Ti₃VW₂Rh₃Ga₃ (Imm2) by DFT (PBEsol) (remark: not the ground state) -> net magnetic moment μ 0.34 μB/atom
Cs4KCuO2Te (P4/mmm), on the lattice of Cs4KCuO2Se by DFT (r2SCAN) (remark: doubtful) -> ⟨ε_∞⟩ 3.504, mean long-wavelength refractive index 1.872